Computed values

| Crystal | Space group | Case | measured | Method | Remark | Result |
|---|---|---|---|---|---|---|
| CdAl4 | R-3m | - | - | SevenNet-0 (machine-learned potential) | - | atomic volume 17.9 A^3/atom |
| HfTa2O6 | P-3m1 | - | - | PBE | - | density of states within about 0.2 eV of the Fermi energy 0.288 states/eV per atom |
| ThCr2Si2-type BaRu2As2 | - | P-on-As substitution (P_As), 1 of 10 replaced | - | r2SCAN | - | density of states within about 0.4 eV of the Fermi energy 0.359 states/eV per atom |
| B2 NiMn | Pm-3m | (110) surface, 10.3 Å film | - | vdW-DF-cx | - | net magnetization 2.15 μ_B/atom |
| GeNiSi | - | (110) slab, approx. thickness 8 Å, Ti instead of the outermost Si | - | AM05 | - | density of states within about 0.2 eV of the Fermi energy 0.532 states/eV per atom |
| AgGaBr4 | C2/m | sheet, 2 layers | - | LDA | - | CBM depth below vacuum 5.15 eV |
| 4H hexagonal Ag | - | (0001) slab, t_film = 7.2 Å | Ag (Fm-3m): mean surface energy = 1.13 J/m² (solid-vapor interface) | PW91 | doubtful: it includes the strain energy of another functional's geometry | surface energy σ 0.72 J/m^2 |
| MoP | P-6m2 | (11-20) surface, 4.9 Å film | - | MACE-MPA-0 (machine-learned potential) | - | surface energy σ 2.29 J/m^2 |
| Ba2ZrNbO6 | P4/mmm | neutral Ba vacancy (V_Ba), 30 atoms/cell | - | PBEsol | - | mean radial shift ⟨Δr⟩ of the defect's first neighbours (negative if inward) 0.083 Å; greatest distance moved by any host atom 0.162 Å |
| MnCoS2 | P-3m1 | - | - | PET-OMat-S (machine-learned potential) | without LO-TO splitting | maximum zone-center phonon frequency (no LO-TO splitting) 256 cm⁻¹ |
| Li8SeS3O16 | P1 | - | - | PBEsol | doubtful | reciprocal of the direction-averaged inverse hole effective mass 8.466 m_e |
| CdIn2Se4 | I-42m | (101) surface, 15.5 Å film | - | PBE | doubtful: it includes the strain energy of another functional's geometry | surface energy σ 0.46 J/m^2 |
| BiGaTa2Se8 | P2 | - | - | PBE+D3(BJ) | - | atomic volume 24.5 A^3/atom |
| TiGeSi | Imm2 | (010) slab, t_film = 7.0 Å | - | MACE-MPA-0 (machine-learned potential) | doubtful | surface energy σ 1.50 J/m^2 |
| Rh2CoNiTi4 | P4/mmm | - | - | PET-OMat-S (machine-learned potential) | - | heat of formation -0.54 eV atom⁻¹ |
| MnP-type PtGe | Pnma | (001) surface, 12.1 Å film | - | PBEsol | - | surface energy σ 1.38 J/m^2 |
| HfTiN2Br2 | P2_1/m | - | - | HSE06 | - | theoretical energy band gap 2.17 eV |
| PdNiGe2 | Pmm2 | - | - | PET-OMat-S (machine-learned potential) | - | atomic volume 14.7 A^3/atom |
| Si2CGe | R3m | (11-20) surface, 8.5 Å film | - | r2SCAN | - | density of states within about 0.2 eV of the Fermi energy 0.159 states/eV per atom |
| GaAlN2 | P3m1 | (11-20) slab, t_film = 4.8 Å | - | HSE06@PBE | - | theoretical energy band gap 2.72 eV |
| Ta5NbC6 | C2/m | - | - | PBEsol | - | heat of formation -0.67 eV atom⁻¹ |
| Al5InN6 | P31m | - | - | PBEsol | - | ρ 4.132 g/cc; average nearest-neighbour interatomic distance 1.908 Å; lattice parameter a 5.505 Å; unit cell dimension c 5.110 Å; avg. distance from Al to its 4 NNs 1.902 Å; avg. distance from In to its 4 NNs 2.138 Å |
| W2Re | Fmmm | - | - | PBE | - | atomic volume 15.7 A^3/atom |
| ThGaSi | I-4m2 | - | - | MACE-MPA-0 (machine-learned potential) | - | atomic volume 21.3 A^3/atom |